Computed values

Q: What does ωB97M-V//ωB97X-D3(BJ) give for gaseous Ru(CO)2(PF3) (name: dicarbonyl(trifluorophosphine)ruthenium)?
A: The proportion of the added electron's orbital lying outside the occupied shells of the free atoms at the optimized anion geometry is 8 % and the r_rms (added-electron orbital, anion at its optimized geometry) is 1.9 Å.